Calculated properties

Formula & Space group & System & Functional & Electronic DOS in a window of about ±0.4 eV centered on the Fermi energy [states/eV per atom] \\
\hline
RhPt6Au & P4/mmm & Hg-on-Au substitution, site fraction 1/4 & rMS-RPBEl & 1.401 \\